Simulation summary

amorphous In-Ga-Zn oxide (In:Ga:Zn = 2:3:1), 102 O atoms, defect-free, quenched sample 7 by HSE06 on r2SCAN geometries (remark: such values missed their lab check; a learned potential made the glass) → mean absolute ¹⁷O quadrupolar coupling constant C_Q over all sites 4.41 MHz, mean absolute ¹⁷O quadrupolar coupling constant C_Q over the 3 sites coordinated by 2 metal atoms 5.14 MHz, mean absolute ¹⁷O quadrupolar coupling constant C_Q over the 69 sites coordinated by 3 metal atoms 5.03 MHz, mean absolute ¹⁷O quadrupolar coupling constant C_Q over the 30 sites coordinated by 4 metal atoms 2.90 MHz